| Formula | Space group | Theory | Result |
|---|---|---|---|
| CaNi5P2 | Immm | r2SCAN meta-GGA | ΔEf -0.64 eV per atom |
| Dy3Se4 | I-43d | r2SCAN meta-GGA | intraband plasma frequency 2.58 eV; Fermi-surface rms average of vF 2.99 ×10⁵ m/s; product of resistivity and mean free path 23.1 ×10⁻¹⁶ Ω m² |
| RbAgNpBr6 | P-31c | r2SCAN+rVV10 | hole effective mass in the ab plane 6.2 m0; hole effective mass along c 27 m0 |
| Ta2Pd3Pt4 | C2/m | r2SCAN meta-GGA | DOS at EF 0.50 per eV per atom |
| ScMgCo | Cmcm | r2SCAN meta-GGA | reflectivity for light of wavelength 450 nm 54 %; reflectivity for light of wavelength 550 nm 58 %; reflectivity for light of wavelength 633 nm 60 %; reflectivity for light of wavelength 650 nm 60 % |
| Bi13O20 | I23 | r2SCAN shifted to the HSE06 gap | α_dir(589 nm) 0.00 per μm; ideal solar conversion efficiency of a 0.5 micron thick PV cell without phonon-assisted absorption 7.0 % |
| Y2NiRh2Si3 | Amm2 | HSE06 hybrid DFT | calculated E_gap 0.00 eV |
| C18H20Br2N4O6 | P-1 | r2SCAN + spin-orbit coupling | spin-orbit-induced spin splitting in the valence band 0.00 meV; valence-band spin-splitting coefficient α 0.00 eV Å; conduction-band spin splitting 0.00 meV; spin-splitting coefficient αCB 0.00 eV Å |